Computed values

[r2SCAN] zinc-blende ZnSe (F-43m), interstitial H, charge -1, C2v symmetry, atom: the defect's H, with 2 Zn as neighbours (remark: the structure may be metastable in r2SCAN): highest single-atom vibrational wavenumber with all other atoms frozen = 1334 cm⁻¹, Einstein-oscillator wavenumber ν̃_E for one atom vibrating along its second-stiffest axis in an otherwise rigid lattice = 1091 cm⁻¹, single-atom vibrational frequency in the softest direction with all other atoms frozen = 747 cm⁻¹
[r²SCAN on HSE06 geometries] 4H-silicon carbide, beryllium substitutional on carbon, 4H polytype, charge -1, spin 1/2, on the quasi-cubic site of C, about Cs symmetry, nucleus: C with 4 Si at 1.88 to 1.92 Å, 3.08 Å from the atom with the most spin, mean of 2 alike (remark: in a test radical the isotropic part was over 25% off the all-electron value): isotropic HFCC for ¹³C = 34.6 MHz, dipolar part of the ¹³C hyperfine interaction, (A∥ − A_iso)/2 = 8.78 MHz
[r²SCAN ΔSCF on r²SCAN+rVV10 geometries] dimerized (100) surface of Si0.5Ge0.5 with (2×1) periodicity and one chlorine atom adsorbed on each dimer atom, N atom (in H8NSi3; bonded to 3 Si) of reacted trisilylamine (split into ClH8NSi3 (with Cl from the slab, with no bond to the surface) and H (on Ge)), θ = 0.82 nm⁻² (remark: not checked against measurements; one random arrangement of the alloy; other products may be lower): shift in N 1s core ionisation energy relative to nitrogen attached to 3 Si in SiH3(NSi2H6) gas = -0.63 eV, ΔBE_initial(N 1s) vs. N bonded to 3 Si in SiH3(NSi2H6)(g) = 0.47 eV, final-state component ΔE_final of the N 1s shift from N bonded to 3 Si in SiH3(NSi2H6) gas = -1.10 eV
[PBEsol] F diffusion along the Σ17 (530)[001] symmetric tilt grain boundary in bcc Mo (remark: the same calculation in r2SCAN missed its lab check): F_i migration barrier, [001] direction = 0.78 eV, F_i migration barrier, [3-50] direction = 1.48 eV
[transition-state theory with Eckart tunneling on PW6B95-D3(BJ)//ωB97X-D3(BJ)] the gas-phase abstraction Hf(N(CH3)2)3Cp + H → Hf(CH3NCH2)(N(CH3)2)2Cp + H2 (remark: not checked against measurements): common logarithm of the high-pressure limiting rate coefficient in cm³ molecule⁻¹ s⁻¹ at 100 °C = -10.7, common logarithm of the high-pressure limiting rate coefficient in cm³ molecule⁻¹ s⁻¹ at 200 °C = -10.7, common logarithm of the high-pressure limiting rate coefficient in cm³ molecule⁻¹ s⁻¹ at 300 °C = -10.7, common logarithm of the high-pressure limiting rate coefficient in cm³ molecule⁻¹ s⁻¹ at 400 °C = -10.6
[rev-vdW-DF2] adsorbate-free rutile-type TiO2(110), ordered monolayer of the sulfonic acid C4H10O3S (R-SO3H → RSO3* + H*, R = butyl, H* on a surface anion), coverage 5.23 molecules nm⁻², 2 per surface cell (remark: sensitive to the slab's thickness; not every molecule is bonded to the surface; protons moved, so the layer isn't quite the equation's product): N_gauche in the tails = 0 per cell, average number of bonds between adsorbate and surface, N_b = 1 per molecule, bond length ⟨r(O_mol–Ti_surf)⟩ = 2.10 Å
[PBEsol ΔSCF on r²SCAN geometries] monoclinic hafnium dioxide (#14), pair made of a tin substitutional on hafnium and a scandium substitutional on hafnium, charge -1, atom: Sc with 7 O at 2.06 to 2.33 Å, part of the defect (remark: such values missed their lab check, which had only other elements): Sc 2p binding energy minus that of scandium substituting for hafnium in charge state -1 = 0.03 eV
[rev-vdW-DF2] dmap adsorbed on Ni-terminated δ-Ni2Si(100) (axes b < a < c) precovered with 15.3 Si per nm², 1.05 nm² cell, dmap: 1-dimethylamino-2-propoxide: net QTAIM charge on the adsorbate = -0.81 e, ΔΦ_ads = -1.14 eV, highest harmonic vibrational frequency of the adsorbate = 3054 cm⁻¹
[PBEsol] Ir(111)-(2×2)-O (fcc hollow, 1/4 ML), band of the symmetric Ir-O stretch of O bonded to two Ir and Ru (one mode per cell) at the reacting site after the step RuCp2 → Ru(C5H5)* + C5H5*, in-plane cell area of 1.0 nm² (remark: the product may have lower forms): mean bond length ⟨r⟩ of the stretching bonds = 2.088 Å
[HISS] gallium(III) nitride (GaN), pair made of a scandium substitutional on gallium and a fluorine substitutional on nitrogen, total magnetic moment 0 μB for q = +2 and 1 μB for q = +1 (remark: one charge is never the lowest (negative U); this method missed its lab check): ε(2+/+) − E_v = 3.17 eV, E_c − ε(2+/+) = 0.89 eV
[harmonic transition-state theory on r²SCAN+rVV10//rev-vdW-DF2] H2O* + I* -> HI* + OH* on Mo/Si-terminated tetragonal MoSi2 (110) (remark: the same calculation in rev-vdW-DF2 missed its lab check on barriers): 200 °C forward rate constant per site at unit coverages, log10(k/s⁻¹) = 2.9, 300 °C forward rate constant per site at unit coverages, log10(k/s⁻¹) = 4.3, 400 °C forward rate constant per site at unit coverages, log10(k/s⁻¹) = 5.4, base-10 logarithm of the per-site reverse rate constant in s⁻¹ at 300 °C and unit coverages = 11.8
[r²SCAN+rVV10 with HSE06 band edges] Ge4Se3S (P-1), interstitial Ti, an ordered alloy, with the pure elements as reservoirs (remark: a lower state may be missing; not checked against measurements): formation energy (E_F = E_g/2) = 0.26 eV, preferred defect charge q with the electron chemical potential at mid-gap = 2 e